{"formula": "Hf2SiPTe2", "sg": "P-4m2", "xc": "r2SCAN+D3(BJ)", "lattice parameter along the a axis [angstrom]": 3.636, "unit-cell parameter c [angstrom]": 10.00, "crystal density [g/cc]": 8.431, "mean nearest-neighbour (NN) spacing [angstrom]": 2.737, "average distance from P to its 8 nearest neighbors [angstrom]": 2.637}
{"formula": "RhNiP", "sg": "F-43m", "xc": "PBEsol", "lowest q = 0 optical phonon frequency ν_opt (minus sign if imaginary) [cm-1]": 244.0, "electron-phonon coupling constant λ": 0.252, "electronic MFP λ_e (T = 300 K) [nm]": 12.57}
{"formula": "SrInP", "sg": "P3m1", "xc": "PET-OMat-S (machine-learned potential)", "ΔH_f [eV atom⁻¹]": -0.7}
{"formula": "LaCu2Ga2", "sg": "I4/mmm", "xc": "revTPSS", "density of states N(E) averaged over approximately E_F ± 0.2 eV [states/eV per atom]": 0.586}
{"formula": "CsNO3 (caesium nitrate)", "sg": "Pmmn", "case": "-1% biaxial strain in the (100) plane", "xc": "PBEsol", "strain energy [meV atom⁻¹]": 0.556, "⟨σ_∥⟩ (tension positive) [GPa]": -0.531}
{"formula": "W4NbMo3", "sg": "Cm", "xc": "r²SCAN", "density of states N(E) averaged over approximately E_F ± 0.4 eV [states/eV per atom]": 0.448, "frequency of the highest optical mode at Γ in the computed cell [cm-1]": 279.8, "energy of mixing ΔE_mix (reference states: WMo and WNb, both in space group P21/m) [meV atom⁻¹]": -32.69}
{"formula": "PtPdAgZn", "sg": "Pmmm", "xc": "HSEsol", "lowest q = 0 optical phonon frequency ν_opt (minus sign if imaginary) [cm-1]": 92.32}
{"formula": "BaCoAsO6", "sg": "P312", "xc": "SOGGA", "magnetic moment [μB per atom]": 0.2}
{"formula": "ZrTiSi2", "sg": "Amm2", "xc": "PET-MAD-S 1.6 (machine-learned potential)", "lowest q = 0 optical phonon frequency ν_opt (minus sign if imaginary) [cm-1]": 172.0}
{"formula": "LiCu2BiS4", "sg": "I-42m", "xc": "MS1", "density of states N(E) averaged over approximately E_F ± 0.2 eV [states/eV per atom]": 0.385}
{"formula": "YTiWIr2", "sg": "I-4m2", "xc": "PET-OMat-S (machine-learned potential)", "G_VRH [GPa]": 53.31, "polycrystalline Young's modulus (Hill) [GPa]": 144.5, "elastic tensor component C11 [GPa]": 243.9, "elastic tensor component C12 [GPa]": 121.2, "elastic tensor component C13 [GPa]": 130.5, "elastic tensor component C33 [GPa]": 242.0}
{"formula": "AgBO2 (silver metaborate)", "sg": "C2/c", "xc": "LDA", "remark": "doubtful: it includes the strain energy of another functional's geometry", "ΔH_f [eV atom⁻¹]": -1.7}